Calculated properties

| Crystal | Case | Method | Remark | Result |
|---|---|---|---|---|
| SiBr3Cl adsorbed on Si-terminated tetragonal WSi2(112) | - | detailed balance with unit sticking on rev-vdW-DF2 | this method missed its lab check on binding energies | log10 of the desorption rate constant in s⁻¹ (200 °C) 12.1; log10 of the desorption rate constant in s⁻¹ (300 °C) 12.8; log10 of the desorption rate constant in s⁻¹ (400 °C) 13.4 |
| amorphous Al2O3 with 7.2 OH/nm² | reaction Mo(CO)6 → Mo(CO)5* + CO at a full inhibitor layer of trichloro(propyl)silane (bound by Si(nPr)Cl3 + H* → SiC3H7Cl2* + HCl; 2.7 per nm²), less one molecule per cell,, surface cell area 1.11 nm² | r2SCAN+rVV10 | an unconfirmed saddle; one patch of a glass that a learned potential made; the slab has a lower form | Bader charge of the reacting O atom at the transition state -1.42 e; Bader charge of the reacting Mo atom at the transition state 1.45 e; Bader charge of the reacting C atom at the transition state 1.13 e |